Task: estimate the r2SCAN on HSE06 geometries result for Hf on Si's site in beta-Si3N4 (space group P63/m) (charge -1, spin 1/2, about Cs symmetry, nucleus: Si with 4 N at 1.68 to 1.78 Å, 2.9 Å from the atom with the most spin, mean of 2 alike) (remark: the isotropic part lacks core polarization).
Answer: A_iso(²⁹Si) -0.02 MHz and ²⁹Si anisotropic HFCC A_aniso (A∥ = A_iso + 2A_aniso) -6.66 MHz

Task: estimate the HSE06 result for interstitial Fe in diamond cubic Si (space group Fd3̄m) (charge +1, spin 3/2, about C3v symmetry, nucleus: Si with 4 Si at 2.35 to 2.42 Å and 1 Fe at 2.43 Å, 2.43 Å from the atom with the most spin, mean of 3 alike) (remark: the isotropic part lacks core polarization).
Answer: A_iso(²⁹Si) -1.55 MHz and ²⁹Si anisotropic HFCC A_aniso (A∥ = A_iso + 2A_aniso) 1.03 MHz

Q: What does r2SCAN on HSE06 geometries give for Ag at the Si position in low quartz (SiO₂) (charge -2, spin 1/2, about C2 symmetry, nucleus: Si with 4 O at 1.55 to 1.66 Å, 3.34 Å from the atom with the most spin, mean of 2 alike) (remark: the isotropic part lacks core polarization)?
A: The A_iso(²⁹Si) is -3.23 MHz and the ²⁹Si anisotropic HFCC A_aniso (A∥ = A_iso + 2A_aniso) is -1.16 MHz.

Task: estimate the HSE06 result for the vacancy–Si complex (V_{C}–Si_{C}) in 4H-SiC (4H polytype, charge +1, spin 1/2, on the quasi-cubic site of C and the quasi-cubic site of C, about C1 symmetry, nucleus: Si with 2 C at 1.89 Å and 2 Si at 2.20 to 2.56 Å, 3.2 Å from the atom with the most spin) (remark: the isotropic part lacks core polarization).
Answer: A_iso(²⁹Si) -189 MHz and ²⁹Si anisotropic HFCC A_aniso (A∥ = A_iso + 2A_aniso) -10.6 MHz